formula, space group, system, theory, result
strontium copper oxide SrCu2O2, I41/amd, "(101) facet, a half-occupied layer of Cu termination above SrO", DFT-r2SCAN, displacement of surface copper atoms away from the middle of the slab -0.89 Å
chromium sulfide Cr5S8, C2/m, "(20-1) facet, a half-occupied layer of Cr termination above 3 S", DFT-r2SCAN, displacement of surface chromium atoms away from the middle of the slab -0.38 Å